DFT results

PBEsol (partly with r2SCAN force constants) + T-matrix and Boltzmann transport gives Ni on Si's site in 4H-SiC (P63mc) (4H polytype, hexagonal (h) Si site, charge -2, 2 unpaired electrons, no free-carrier scattering, 1e20 defects/cm³, averaged over directions) (remark: the same calculation in r2SCAN missed its lab check on dopants that give free carriers; the defect's scattering is probably a little low; leaves out scattering by the defect's spin or reorientation; from a small supercell, whose images affect the defect strongly; the force constants are rough; sensitive to a small gap between the defect's levels) a phononic thermal conductivity kph at 200 K of 81.0 W m-1 K-1, a phononic thermal conductivity kph at 400 K of 64.5 W m-1 K-1 and a phononic thermal conductivity kph at 600 K of 52.3 W m-1 K-1.
PBEsol (partly with r2SCAN force constants) + T-matrix and Boltzmann transport predicts that the point defect La_Sn in rutile SnO₂ (-1 charge state, 1 × 10²⁰ defects per cm³, excluding scattering by free carriers, isotropic average) (remark: the same calculation in r2SCAN missed its lab check on dopants that give free carriers; the defect's scattering is probably a little low) has a phononic thermal conductivity kph at 200 K of 36.1 W m-1 K-1, a phononic thermal conductivity kph at 400 K of 19.9 W m-1 K-1 and a phononic thermal conductivity kph at 600 K of 13.7 W m-1 K-1.
HSE06 (partly with r2SCAN force constants) + T-matrix and Boltzmann transport predicts that the point defect Nᵢ in monoclinic Ga₂O₃ (neutral defect, S = 1/2, concentration 1 × 10²⁰ cm⁻³, directionally averaged) (remark: the same calculation in r2SCAN missed its lab check; leaves out scattering by the defect's spin or reorientation) has a phononic thermal conductivity kph at 200 K of 23.0 W m-1 K-1, a phononic thermal conductivity kph at 400 K of 10.8 W m-1 K-1 and a phononic thermal conductivity kph at 600 K of 7.17 W m-1 K-1.
r2SCAN + T-matrix and Boltzmann transport predicts that the point defect Na_Ga in GaN (charge state +1, 3 unpaired electrons, free-carrier scattering neglected, defect concentration 1 × 10²⁰ cm⁻³, directionally averaged) (remark: this method missed its lab check on dopants that give free carriers; the defect's scattering is probably a little low; leaves out scattering by the defect's spin or reorientation; the change in the bonds probably reaches beyond the atoms calculated; sensitive to a small gap between the defect's levels) has a phononic thermal conductivity kph at 200 K of 114 W m-1 K-1, a phononic thermal conductivity kph at 400 K of 69.0 W m-1 K-1 and a phononic thermal conductivity kph at 600 K of 52.5 W m-1 K-1.